## InTl₂NaBr₄ [P2/m]
DFT-r2SCAN results
mean distance from the Na site to its 6 nearest neighbours: 3.103 Å

## HgNa₂Te₂ [P2₁/m]
DFT-PBEsol results
mean distance from the Na site to its 6 nearest neighbours: 3.168 Å

## CuMgNaSe₂ [P2/c]
DFT-r2SCAN results
mean distance from the Na site to its 6 nearest neighbours: 3.142 Å